Relaxed structures from a DFT study of a Ge dangling bond (backed by three Ge) near the interface of HfO2 on Ge(001)

They can include metastable forms and reference structures, such as a clean host or a free molecule. Learned potentials proposed many of the starting structures, and made any amorphous part.

A reaction's end (Ge88H6Hf37O87), relaxed in r2SCAN:
218
Lattice="11.3521 0 0 0 11.3521 0 -0.0988 -0.4446 27.7928" pbc="T T T"
Ge 0.334 2.371 0.54
Ge 3.383 4.929 0.548
Ge 5.879 7.932 0.516
Ge 11.153 8.722 0.492
Ge 8.183 5.526 0.592
Ge 2.667 0.016 0.67
Ge 8.844 11.218 0.721
Ge 5.225 3.201 0.758
Ge 9.863 7.008 1.728
Ge 7.102 9.762 1.741
Ge 1.494 4.093 1.871
Ge 4.207 6.847 1.918
Ge 4.235 1.35 1.97
Ge 1.333 9.862 2.031
Ge 10.092 1.352 2.133
Ge 6.984 4.116 2.142
Ge -0.01 5.582 3.166
Ge 5.7 11.206 3.231
Ge 2.815 8.373 3.29
Ge 8.513 8.406 3.276
Ge 2.797 2.69 3.43
Ge 8.53 2.732 3.42
Ge 5.649 5.62 3.498
Ge 0.045 11.24 3.562
Ge 7.094 1.246 4.734
Ge 9.969 4.218 4.741
Ge 1.389 6.952 4.69
Ge 4.271 9.821 4.703
Ge 4.225 4.13 4.811
Ge 7.109 7.06 4.801
Ge 9.891 9.789 4.794
Ge 1.453 1.331 4.918
Ge -0.003 8.371 6.146
Ge 5.69 2.703 6.152
Ge 0.001 2.792 6.222
Ge 2.805 5.575 6.159
Ge 8.539 5.625 6.179
Ge 5.679 8.46 6.196
Ge 2.902 11.232 6.219
Ge 8.5 11.235 6.188
Ge 7.101 4.162 7.55
Ge 4.315 1.322 7.633
Ge 9.911 1.337 7.586
Ge 1.433 4.204 7.635
Ge 4.226 7.007 7.559
Ge 9.951 7.016 7.633
Ge 1.419 9.8 7.56
Ge 7.107 9.858 7.631
Ge -0.001 -0.109 8.957
Ge 2.88 2.774 9.011
Ge 8.523 2.789 8.996
Ge 0.019 5.614 9.045
Ge 5.66 5.586 8.955
Ge 2.815 8.402 8.999
Ge 8.55 8.468 9.045
Ge 5.731 -0.079 9.055
Ge 1.42 1.322 10.331
Ge 7.151 1.374 10.443
Ge 9.967 4.18 10.426
Ge 7.08 7.016 10.356
Ge 4.258 9.823 10.364
Ge 4.269 4.221 10.461
Ge 1.391 7.051 10.491
Ge 9.977 9.892 10.503
Ge 2.844 -0.082 11.71
Ge 0.041 2.704 11.789
Ge 5.717 2.776 11.835
Ge 8.546 5.673 11.763
Ge 5.644 8.397 11.778
Ge 8.62 0.046 11.909
Ge 2.767 5.595 11.887
Ge 0.035 8.491 11.988
Ge 4.176 1.371 13.124
Ge 7.066 9.941 13.082
Ge 7.303 4.105 13.166
Ge 1.337 4.147 13.27
Ge 4.2 7.008 13.267
Ge 9.923 7.02 13.349
Ge 1.541 9.972 13.317
Ge 10.104 1.388 13.432
Ge 5.909 5.67 14.304
Ge 5.52 -0.127 14.438
Ge 10.853 5.116 14.525
Ge 8.222 8.392 14.534
Ge 2.699 2.61 14.62
Ge 9.156 3.319 14.63
O 6.796 7.253 14.707
Ge 3.203 8.785 14.653
Ge 0.419 0.194 14.873
O 4.377 10.079 15.255
H 6.3 0.55 15.576
O 1.629 1.423 15.571
O 3.844 3.239 15.728
H -0.042 5.383 15.945
O 5.862 5.271 16.034
O 2.557 8.549 16.247
O 11.011 10.819 16.243
O 8.752 3.052 16.344
O 3.004 5.801 16.259
O 8.045 8.864 16.251
O 8.47 5.978 16.669
Hf 6.596 7.164 16.855
O 11.282 7.959 17.02
O 4.994 8.165 17.15
O 4.293 0.658 17.416
Hf 4.023 4.504 17.362
Hf 1.807 6.948 17.402
O 8.021 0.589 17.506
O 5.782 3.102 17.494
Hf 7.498 4.22 17.461
Hf 4.045 9.882 17.573
O 2.083 10.668 17.582
O 2.287 3.328 17.875
O 0.239 5.675 17.879
Hf 2.358 1.28 17.96
Hf 0.257 9.763 17.955
Hf 6.178 1.216 18.057
Hf 8.107 9.913 18.115
Hf 9.814 6.773 18.179
O 6.105 10.367 18.217
O 5.8 5.712 18.358
Hf 9.676 1.615 18.549
O 7.633 7.777 18.519
O 0.437 1.321 18.633
O 9.883 10.916 18.645
O 2.802 5.663 18.78
O 10.423 3.546 18.945
O 1.854 8.362 18.874
O 7.981 2.762 18.996
O 8.27 5.299 18.965
O 9.921 8.653 19.014
Hf 0.956 4.231 19.136
O 3.984 9.913 19.586
O 2.793 1.084 19.926
O 4.194 3.716 19.898
Hf 6.766 6.499 19.935
O 5.739 1.001 19.959
O 0.554 10.302 20.01
O 10.179 6.165 20.093
O 7.846 10.251 20.143
Hf 9.089 4.146 20.474
O 5.973 8.225 20.528
O 9.993 1.432 20.63
O 1.194 2.918 20.72
Hf 2.399 9.137 20.718
Hf 9.787 9.982 20.694
Hf 5.775 10.291 20.662
Hf 3.392 5.44 20.761
Hf 0.833 0.91 20.87
O 1.262 5.438 20.852
Hf 4.386 2.097 21.009
O 7.817 5.505 21.343
O 3.305 7.388 21.265
O 5.336 5.827 21.443
O 9.398 8.361 21.812
O 10.492 4.37 21.908
Hf 10.923 6.599 21.897
O 0.777 8.285 21.96
O 4.116 9.581 22.022
O 8.118 3.133 22.087
O 1.881 10.839 22.059
O 5.293 0.351 22.323
O 10.695 10.941 22.275
Hf 5.069 7.79 22.375
O 8.08 0.293 22.547
O 5.344 3.148 22.542
Hf 1.01 3.912 22.509
O 3.005 4.462 22.457
O 3.141 1.823 22.588
Hf 9.409 1.667 22.665
O 6.66 9.307 22.706
Hf 6.716 4.58 22.788
O 0.256 1.909 22.944
O 6.752 6.796 23.331
Hf 3.485 -0.127 23.371
O 9.541 6.412 23.413
Hf 0.549 9.708 23.414
O 0.778 5.786 23.486
Hf 8.355 8.174 23.6
Hf 6.645 -0.287 23.818
Hf 3.807 3.316 24.003
O 2.415 9.569 24.175
O 4.625 7.593 24.334
O 10.273 8.886 24.392
O 9.715 3.411 24.536
O 4.926 4.908 24.506
O 1.692 3.545 24.555
O 9.692 0.935 24.675
O 7.406 4.674 24.692
O 4.856 10.491 24.741
O 2.485 0.953 24.852
Hf 0.689 1.603 24.947
O 7.966 9.87 24.863
O 7.152 1.527 25
Hf 9.331 5.412 25.098
O 0.292 10.916 25.132
H 6.203 1.869 25.201
O 4.776 2.091 25.308
Hf 6.103 6.383 25.263
Hf 1.437 5.638 25.405
O 8.11 7.075 25.475
H 4.267 1.343 25.65
Hf 3.591 8.815 25.612
Hf 9.744 10.437 25.613
O 2.201 7.388 25.841
Hf 8.821 2.328 25.926
O 11.022 5.656 26.176
O 10.921 2.223 26.706
O 2.764 4.698 26.704
O 5.225 7.802 26.679
O 8.663 0.414 27.038
O 8.655 4.104 27.02
H 0.427 7.903 27.002
H 5.758 2.36 27.225
O 3.309 9.936 27.261
O 6.73 6.047 27.63
O 9.912 9.604 27.621
O 1.444 0.765 27.714

A reaction's end (Ge88H6Hf37O87), relaxed in r2SCAN:
218
Lattice="11.3521 0 0 0 11.3521 0 -0.0988 -0.4446 27.7928" pbc="T T T"
Ge 5.255 2.994 0.147
Ge 3.464 4.881 0.332
Ge 0.292 2.366 0.539
Ge 5.882 7.935 0.531
Ge 11.106 8.724 0.466
Ge 8.118 5.473 0.599
Ge 2.637 0.007 0.726
Ge 8.811 11.25 0.7
Ge 1.532 4.129 1.732
Ge 9.825 6.991 1.681
Ge 7.111 9.764 1.734
Ge 4.309 1.397 1.814
Ge 4.184 6.796 1.842
Ge 6.81 3.979 1.992
Ge 1.296 9.822 2.02
Ge 10.059 1.363 2.131
Ge 0.007 5.591 3.089
Ge 2.807 8.34 3.245
Ge 5.704 11.236 3.168
Ge 2.859 2.735 3.293
Ge 8.479 2.775 3.345
Ge 8.522 8.4 3.255
Ge 5.643 5.573 3.407
Ge 0.032 11.24 3.537
Ge 4.274 9.825 4.634
Ge 7.102 1.259 4.691
Ge 9.97 4.219 4.666
Ge 1.382 6.939 4.657
Ge 7.092 7.032 4.732
Ge 1.499 1.36 4.808
Ge 4.225 4.137 4.769
Ge 9.888 9.788 4.777
Ge 5.687 2.704 6.112
Ge 0.023 2.794 6.143
Ge 2.802 5.568 6.127
Ge 8.545 5.625 6.122
Ge 0 8.368 6.119
Ge 5.682 8.455 6.133
Ge 2.906 11.243 6.152
Ge 8.494 11.242 6.158
Ge 9.931 1.344 7.532
Ge 7.108 4.163 7.506
Ge 4.229 7.012 7.516
Ge 1.427 9.812 7.515
Ge 4.314 1.32 7.594
Ge 1.43 4.196 7.599
Ge 9.947 7.013 7.599
Ge 7.102 9.851 7.592
Ge 0.005 -0.105 8.922
Ge 5.666 5.591 8.918
Ge 5.731 -0.081 9.021
Ge 2.88 2.771 8.983
Ge 8.536 2.79 8.954
Ge 0.018 5.611 9.015
Ge 2.823 8.411 8.962
Ge 8.549 8.469 9.016
Ge 1.423 1.32 10.311
Ge 7.081 7.018 10.334
Ge 4.262 9.825 10.344
Ge 7.161 1.373 10.408
Ge 4.276 4.224 10.432
Ge 9.969 4.179 10.402
Ge 1.398 7.054 10.458
Ge 9.982 9.895 10.475
Ge 2.849 -0.082 11.697
Ge 8.547 5.672 11.744
Ge 0.043 2.703 11.771
Ge 5.727 2.777 11.809
Ge 5.647 8.399 11.765
Ge 8.624 0.047 11.89
Ge 2.776 5.603 11.866
Ge 0.043 8.495 11.965
Ge 4.185 1.373 13.108
Ge 7.066 9.946 13.074
Ge 1.346 4.145 13.248
Ge 7.308 4.107 13.157
Ge 4.202 7.019 13.266
Ge 9.927 7.024 13.326
Ge 1.549 9.973 13.312
Ge 10.11 1.39 13.424
Ge 5.915 5.675 14.3
Ge 5.522 -0.121 14.438
Ge 10.863 5.121 14.505
Ge 8.227 8.397 14.526
Ge 2.708 2.61 14.611
Ge 9.165 3.323 14.629
O 6.807 7.253 14.716
Ge 3.207 8.796 14.676
Ge 0.438 0.205 14.868
O 4.379 10.095 15.278
H 6.295 0.564 15.576
O 1.644 1.429 15.571
O 3.845 3.263 15.718
H -0.026 5.403 15.92
O 5.876 5.273 16.035
O 11.048 10.825 16.25
O 3.02 5.818 16.277
O 2.57 8.556 16.277
O 8.056 8.865 16.253
O 8.769 3.057 16.352
O 8.484 5.978 16.684
Hf 6.611 7.165 16.861
O -0.043 7.948 17.037
O 5.019 8.179 17.171
Hf 4.04 4.515 17.349
Hf 1.83 6.948 17.434
O 8.024 0.597 17.521
O 4.314 0.678 17.479
O 5.781 3.11 17.517
Hf 7.503 4.222 17.462
Hf 4.075 9.892 17.609
O 2.109 10.677 17.627
O 2.334 3.317 17.917
O 0.266 5.669 17.908
Hf 2.398 1.275 18.041
Hf 0.276 9.764 17.953
Hf 6.199 1.241 18.13
Hf 8.112 9.917 18.107
Hf 9.831 6.761 18.185
O 6.121 10.388 18.241
O 5.806 5.71 18.365
Hf 9.682 1.62 18.535
O 7.641 7.774 18.534
O 9.896 10.915 18.635
O 0.455 1.331 18.677
O 2.836 5.638 18.821
O 1.877 8.359 18.9
O 7.977 2.753 18.996
O 10.432 3.549 18.965
O 8.27 5.292 18.977
O 9.937 8.643 19.009
Hf 0.976 4.22 19.155
O 4.011 9.912 19.628
Hf 6.764 6.495 19.948
O 5.747 1.011 20.032
O 2.802 1.075 20.017
O 0.559 10.296 20.017
O 4.227 3.69 20.058
O 10.18 6.167 20.105
O 7.864 10.232 20.144
Hf 9.083 4.149 20.49
O 5.97 8.219 20.547
O 9.961 1.441 20.614
Hf 2.406 9.134 20.735
Hf 9.795 9.94 20.682
Hf 5.817 10.287 20.72
O 1.222 2.911 20.755
Hf 3.39 5.418 20.832
Hf 0.79 0.905 20.879
O 1.274 5.417 20.885
Hf 4.385 2.065 21.139
O 3.309 7.383 21.288
O 7.801 5.494 21.363
O 5.335 5.824 21.489
O 9.39 8.341 21.825
O 10.479 4.393 21.928
Hf 10.897 6.608 21.919
O 0.765 8.301 21.977
O 8.086 3.122 22.085
O 4.088 9.577 22.072
O 1.856 10.859 22.089
O 10.662 10.942 22.258
O 5.268 0.34 22.359
Hf 5.083 7.79 22.407
O 8.014 0.258 22.515
Hf 0.996 3.914 22.522
Hf 9.335 1.627 22.62
O 3.006 4.477 22.595
O 5.323 3.098 22.719
O 6.635 9.309 22.722
O 3.157 1.816 22.79
Hf 6.686 4.577 22.835
O 0.182 1.918 22.901
Hf 3.488 -0.166 23.377
O 6.768 6.799 23.363
Hf 0.533 9.734 23.419
O 0.773 5.81 23.489
O 9.546 6.421 23.451
Hf 8.346 8.181 23.621
Hf 6.634 -0.219 23.901
Hf 3.802 3.367 24.175
O 2.383 9.597 24.229
O 4.633 7.614 24.361
O 10.275 8.916 24.41
O 4.992 4.963 24.47
O 9.79 3.377 24.588
O 1.584 3.505 24.567
O 9.64 0.958 24.654
O 7.452 4.625 24.707
O 4.826 10.536 24.775
O 7.034 1.54 24.942
Hf 0.42 1.736 24.928
O 7.958 9.885 24.875
O 2.448 1.019 25.011
O 0.27 -0.336 25.097
Hf 9.348 5.386 25.135
Hf 6.123 6.416 25.306
Hf 1.422 5.672 25.381
O 8.123 7.077 25.492
H 5.589 2.091 25.599
Hf 3.581 8.812 25.646
Hf 9.735 10.466 25.619
H 2.534 0.497 25.824
Hf 8.6 2.325 25.871
O 4.732 2.487 25.928
O 2.193 7.398 25.881
O 11.04 5.648 26.209
O 2.894 4.68 26.459
O 10.83 2.202 26.726
O 5.229 7.854 26.697
O 8.614 0.431 27
O 8.633 4.117 26.997
H 0.365 7.941 26.961
O 3.2 10.036 27.179
H 6.48 1.89 27.431
O 6.707 6.055 27.598
O 9.894 9.645 27.606
O 1.4 0.737 27.751

A reaction's end (Ge88H6Hf37O87), relaxed in r2SCAN:
218
Lattice="11.3521 0 0 0 11.3521 0 -0.0988 -0.4446 27.7928" pbc="T T T"
Ge 0.317 2.416 0.508
Ge 8.167 5.507 0.531
Ge 5.881 7.944 0.507
Ge 11.113 8.698 0.491
Ge 4.806 3.217 0.564
Ge 8.831 11.239 0.649
Ge 2.606 0.001 0.669
Ge 3.167 5.09 0.663
Ge 9.795 7.006 1.723
Ge 7.084 9.789 1.711
Ge 6.84 4.004 1.887
Ge 4.182 6.918 1.935
Ge 4.139 1.338 1.972
Ge 1.375 4.105 1.952
Ge 1.271 9.85 2.024
Ge 10.057 1.368 2.084
Ge 11.238 5.6 3.201
Ge 5.663 11.223 3.205
Ge 8.429 2.732 3.309
Ge 2.769 8.403 3.304
Ge 8.463 8.418 3.261
Ge 2.733 2.696 3.45
Ge 5.609 5.539 3.388
Ge -0.012 11.251 3.535
Ge 7.056 1.258 4.705
Ge 9.852 4.207 4.71
Ge 1.337 6.96 4.686
Ge 7.05 7.013 4.731
Ge 4.228 9.843 4.695
Ge 4.186 4.134 4.794
Ge 9.845 9.795 4.781
Ge 1.388 1.322 4.918
Ge 5.647 2.703 6.136
Ge 2.761 5.579 6.143
Ge 5.63 8.431 6.148
Ge 11.304 8.38 6.141
Ge 11.271 2.791 6.194
Ge 8.469 5.622 6.166
Ge 2.853 11.237 6.218
Ge 8.45 11.24 6.17
Ge 7.046 4.162 7.547
Ge 4.178 7.009 7.548
Ge 4.269 1.326 7.623
Ge 9.856 1.335 7.581
Ge 1.374 4.2 7.607
Ge 9.9 7.013 7.614
Ge 1.373 9.802 7.559
Ge 7.055 9.841 7.599
Ge 5.608 5.586 8.95
Ge 5.683 -0.09 9.038
Ge 11.307 -0.105 8.952
Ge 2.826 2.775 8.997
Ge 8.475 2.79 8.992
Ge -0.029 5.612 9.033
Ge 2.771 8.402 8.995
Ge 8.505 8.468 9.03
Ge 1.377 1.322 10.332
Ge 7.04 7.012 10.345
Ge 7.107 1.367 10.433
Ge 9.927 4.174 10.425
Ge 4.209 9.824 10.366
Ge 4.219 4.218 10.453
Ge 1.347 7.048 10.484
Ge 9.937 9.89 10.494
Ge 2.793 -0.083 11.723
Ge 0.006 2.703 11.799
Ge 5.673 2.773 11.828
Ge 8.505 5.669 11.759
Ge 5.608 8.395 11.768
Ge 8.589 0.05 11.902
Ge 2.723 5.591 11.883
Ge -0.005 8.493 11.986
Ge 4.135 1.371 13.127
Ge 7.04 9.935 13.064
Ge 7.262 4.103 13.168
Ge 1.302 4.148 13.281
Ge 4.167 7.002 13.254
Ge 9.885 7.017 13.341
Ge 1.488 9.975 13.345
Ge 10.072 1.384 13.447
Ge 5.874 5.676 14.309
Ge 5.498 -0.133 14.416
Ge 10.817 5.124 14.535
Ge 8.192 8.394 14.528
Ge 2.675 2.617 14.634
Ge 9.126 3.323 14.632
Ge 3.174 8.775 14.642
O 6.766 7.256 14.703
Ge 0.373 0.198 14.935
O 4.379 10.05 15.234
H 6.295 0.543 15.547
O 1.605 1.432 15.592
O 3.835 3.25 15.724
O 5.831 5.286 16.037
H 11.272 5.398 15.957
O 2.56 8.552 16.25
O 8.031 8.859 16.244
O 2.986 5.802 16.28
O 10.967 10.88 16.34
O 8.755 3.056 16.351
O 8.459 5.977 16.673
Hf 6.598 7.169 16.859
O -0.05 7.99 17.066
O 4.966 8.12 17.181
O 4.292 0.641 17.354
Hf 4.039 4.524 17.36
Hf 1.816 6.968 17.437
O 8.054 0.586 17.502
O 5.803 3.096 17.492
Hf 7.518 4.229 17.49
Hf 4.041 9.867 17.535
O 2.082 10.662 17.605
O 2.333 3.333 17.907
O 0.265 5.69 17.901
Hf 6.177 1.184 17.98
Hf 2.38 1.277 17.968
Hf 0.241 9.791 18.055
Hf 8.151 9.913 18.133
Hf 9.823 6.824 18.197
O 6.104 10.346 18.163
O 5.847 5.686 18.365
O 7.639 7.772 18.518
Hf 9.712 1.638 18.553
O 0.474 1.321 18.664
O 2.849 5.676 18.816
O 9.871 10.973 18.778
O 1.834 8.366 18.924
O 8.043 2.786 19.013
O 10.483 3.558 18.969
O 8.322 5.314 18.979
O 9.867 8.722 18.989
Hf 1.009 4.256 19.159
O 3.978 9.908 19.553
O 5.748 1.009 19.884
O 2.861 1.119 19.92
Hf 6.797 6.49 19.942
O 4.256 3.754 19.957
O 10.222 6.248 20.1
O 7.776 10.245 20.114
O 0.567 10.322 20.08
Hf 9.139 4.152 20.477
O 6.001 8.219 20.527
Hf 5.75 10.288 20.579
O 10.061 1.452 20.679
Hf 2.429 9.141 20.739
O 1.246 2.953 20.753
Hf 3.422 5.451 20.817
Hf 0.9 0.933 20.908
O 1.317 5.462 20.889
Hf 9.681 10.2 20.851
Hf 4.46 2.113 21
O 3.376 7.402 21.283
O 7.862 5.503 21.35
O 5.383 5.814 21.473
O 10.517 4.438 21.906
Hf 10.94 6.68 21.91
O 9.491 8.472 21.866
O 0.891 8.297 22.023
O 4.206 9.608 22.016
O 8.153 3.098 22.052
O 1.998 10.86 22.06
O 10.863 -0.318 22.348
O 5.43 0.371 22.261
O 8.371 0.04 22.376
Hf 5.153 7.795 22.394
O 3.202 1.8 22.542
Hf 1.012 3.975 22.533
O 3.056 4.45 22.562
Hf 9.452 1.653 22.731
O 5.356 3.14 22.656
Hf 6.788 4.538 22.784
O 6.744 9.243 22.769
O 0.32 1.985 22.996
Hf 3.637 -0.094 23.344
O 9.559 6.455 23.415
O 6.768 6.747 23.363
Hf 0.671 9.749 23.426
O 0.798 5.852 23.473
Hf 8.396 8.198 23.652
Hf 6.798 -0.239 23.758
Hf 3.771 3.268 24.061
O 2.555 9.695 24.194
O 4.623 7.572 24.336
O 10.403 8.932 24.42
O 7.455 1.564 24.521
O 9.75 3.472 24.477
O 1.692 3.636 24.592
O 9.922 0.977 24.701
O 7.398 4.653 24.697
O 5.025 10.594 24.714
O 4.83 4.825 24.78
O 2.826 1.302 24.888
O 8.11 9.94 24.863
Hf 0.814 1.67 24.988
Hf 9.344 5.434 25.108
O 0.512 -0.371 25.165
Hf 6.082 6.346 25.278
Hf 1.438 5.747 25.396
O 8.116 7.085 25.49
Hf 3.655 8.853 25.624
Hf 9.901 10.485 25.608
Hf 8.781 2.341 25.781
O 2.209 7.511 25.821
O 11.02 5.785 26.146
H 4.058 1.59 26.382
H 6.687 2.158 26.594
O 4.647 2.351 26.571
O 10.994 2.308 26.661
O 5.251 7.839 26.672
O 2.544 4.833 26.834
O 8.716 0.433 26.964
O 8.744 4.179 26.955
H 0.424 7.904 27.019
H 7.097 2.352 27.204
O 3.339 10 27.254
O 6.7 6.049 27.606
O 9.935 9.624 27.606
O 1.463 0.82 27.703

A reaction's end (Ge88H6Hf37O87), relaxed in r2SCAN:
218
Lattice="11.3521 0 0 0 11.3521 0 -0.0988 -0.4446 27.7928" pbc="T T T"
Ge 11.065 8.879 0.417
Ge 0.461 2.468 0.468
Ge 8.186 5.562 0.525
Ge 5.877 8.001 0.496
Ge 2.716 0.017 0.618
Ge 8.715 0.063 0.679
Ge 5.242 3.439 0.76
Ge 3.33 5.168 0.752
Ge 9.852 7.078 1.657
Ge 7.101 9.832 1.729
Ge 4.288 1.423 1.856
Ge 10.114 1.477 2.029
Ge 1.522 4.112 1.969
Ge 4.26 7.012 2.026
Ge 1.319 9.922 1.98
Ge 7.06 4.203 2.164
Ge 11.323 5.641 3.149
Ge 8.519 8.457 3.247
Ge 5.692 11.271 3.2
Ge 2.783 8.472 3.321
Ge 2.873 2.708 3.432
Ge 8.573 2.787 3.417
Ge 0.028 -0.026 3.485
Ge 5.691 5.685 3.528
Ge 7.11 1.291 4.709
Ge 1.379 6.996 4.685
Ge 4.26 9.907 4.707
Ge 4.259 4.176 4.819
Ge 9.973 4.284 4.751
Ge 7.139 7.128 4.817
Ge 9.904 9.851 4.755
Ge 1.464 1.363 4.886
Ge 2.804 5.609 6.149
Ge -0.01 8.421 6.134
Ge 2.886 -0.074 6.231
Ge 8.499 -0.083 6.171
Ge 5.714 2.739 6.154
Ge 0.019 2.834 6.202
Ge 8.542 5.673 6.197
Ge 5.672 8.515 6.187
Ge 4.314 1.362 7.629
Ge 9.917 1.371 7.567
Ge 1.437 4.235 7.636
Ge 7.11 4.195 7.56
Ge 4.225 7.042 7.552
Ge 9.955 7.061 7.637
Ge 1.414 9.83 7.565
Ge 7.102 9.898 7.631
Ge -0.011 -0.083 8.957
Ge 2.876 2.798 9.016
Ge 8.526 2.807 8.998
Ge 0.011 5.638 9.047
Ge 5.649 5.607 8.955
Ge 2.804 8.42 9.001
Ge 8.54 8.497 9.047
Ge 5.712 -0.052 9.06
Ge 1.412 1.34 10.337
Ge 7.141 1.391 10.445
Ge 9.966 4.19 10.437
Ge 7.076 7.03 10.351
Ge 4.236 9.842 10.376
Ge 4.262 4.233 10.468
Ge 1.38 7.066 10.497
Ge 9.969 9.913 10.506
Ge 2.803 -0.081 11.738
Ge 0.037 2.708 11.811
Ge 8.528 5.672 11.766
Ge 5.634 8.405 11.77
Ge 8.607 0.057 11.913
Ge 5.702 2.779 11.85
Ge 2.748 5.593 11.885
Ge 0.013 8.498 11.997
Ge 4.152 1.364 13.142
Ge 7.061 9.937 13.078
Ge 7.291 4.105 13.183
Ge 4.191 7 13.241
Ge 1.326 4.156 13.297
Ge 9.901 7.016 13.349
Ge 1.491 9.974 13.366
Ge 10.084 1.386 13.451
Ge 5.879 5.66 14.309
Ge 5.503 -0.154 14.435
Ge 10.835 5.125 14.546
Ge 8.194 8.374 14.535
Ge 2.67 2.594 14.644
Ge 9.149 3.319 14.647
Ge 3.188 8.758 14.628
O 6.761 7.244 14.708
Ge 0.333 0.168 14.963
O 4.406 10.005 15.247
H 6.3 0.529 15.564
O 1.581 1.406 15.597
O 3.813 3.15 15.793
O 5.817 5.255 16.033
H 11.29 5.399 15.966
O 2.569 8.505 16.227
O 8.023 8.825 16.25
O 2.981 5.731 16.287
O 8.773 3.023 16.361
O 10.909 10.89 16.386
O 8.45 5.946 16.674
Hf 6.58 7.134 16.859
O -0.039 7.965 17.058
O 4.923 8.035 17.227
O 4.257 0.587 17.33
Hf 4.029 4.463 17.391
Hf 1.824 6.936 17.421
O 8.05 0.543 17.497
O 5.815 3.041 17.48
Hf 7.521 4.194 17.497
Hf 4.014 9.798 17.55
O 2.054 10.612 17.571
Hf 6.15 1.112 17.928
Hf 2.358 1.239 17.875
O 2.275 3.296 17.911
O 0.269 5.671 17.903
Hf 0.218 9.752 18.077
Hf 8.135 9.872 18.125
O 6.077 10.288 18.087
Hf 9.83 6.778 18.198
O 5.87 5.62 18.369
Hf 9.693 1.607 18.535
O 7.612 7.735 18.517
O 0.455 1.22 18.658
O 2.834 5.65 18.813
O 10.502 3.531 18.921
O 1.839 8.323 18.92
O 9.834 8.687 18.938
O 9.804 10.96 18.906
O 8.055 2.766 19.014
O 8.356 5.278 18.979
Hf 1.003 4.244 19.173
O 3.934 9.878 19.575
O 5.736 0.94 19.837
O 2.832 1.09 19.845
O 4.217 3.71 19.848
Hf 6.806 6.46 19.93
O 10.256 6.219 20.12
O 7.685 10.122 20.095
O 0.575 10.241 20.077
Hf 9.182 4.088 20.462
O 5.92 8.147 20.517
Hf 5.696 10.218 20.599
O 10.065 1.59 20.673
Hf 0.872 0.879 20.788
O 1.218 2.902 20.778
Hf 3.426 5.41 20.794
Hf 2.371 9.083 20.77
Hf 4.432 2.065 20.892
O 1.322 5.418 20.91
Hf 9.53 10.18 20.923
O 7.906 5.484 21.332
O 3.333 7.333 21.305
O 5.395 5.76 21.439
O 9.438 8.429 21.916
O 8.143 3.048 22.03
O 10.511 4.38 21.955
Hf 10.916 6.643 21.964
O 0.824 8.316 22.122
O 4.113 9.511 22.055
O 1.943 10.84 22.054
O 5.404 0.267 22.214
O 10.8 -0.213 22.302
O 8.3 0.033 22.265
Hf 5.123 7.722 22.409
O 3.215 1.741 22.462
O 5.355 3.164 22.478
O 3.096 4.402 22.533
Hf 1.045 3.947 22.554
Hf 6.809 4.496 22.692
O 6.705 9.145 22.748
Hf 9.513 1.692 22.756
O 0.246 2.072 23.235
Hf 3.607 -0.152 23.307
O 6.706 6.614 23.413
O 0.801 5.8 23.482
O 9.54 6.379 23.476
Hf 0.545 9.836 23.46
Hf 6.801 -0.258 23.743
Hf 8.332 8.09 23.712
Hf 3.852 3.143 23.955
O 4.527 7.383 24.337
O 10.254 9.04 24.446
O 2.358 9.869 24.352
O 9.405 3.217 24.507
O 8.831 0.817 24.561
O 6.409 1.604 24.587
O 1.848 3.663 24.609
O 4.956 10.35 24.611
O 7.263 4.431 24.694
O 2.988 1.301 24.835
O 0.084 -0.06 25.042
O 7.866 9.739 24.955
Hf 1.042 1.743 25.12
O 4.772 4.569 25.076
Hf 9.318 5.231 25.135
Hf 6.001 6.228 25.328
Hf 1.46 5.736 25.423
O 8.048 6.861 25.514
Hf 7.867 2.413 25.623
Hf 3.649 8.85 25.558
Hf 9.58 10.597 25.589
O 2.122 7.55 25.708
O 10.995 5.676 26.094
H 5.455 3.476 26.256
O -0.039 2.528 26.643
O 5.215 7.786 26.645
H 3.198 2.272 26.817
H 2.994 2.993 26.813
O 5.953 2.903 26.907
O 8.598 4.149 26.942
H 0.273 8.081 26.883
O 8.375 0.588 26.996
O 2.567 5.061 26.992
O 3.399 9.902 27.259
O 1.466 0.721 27.612
O 9.822 9.81 27.592
O 6.642 6.04 27.671
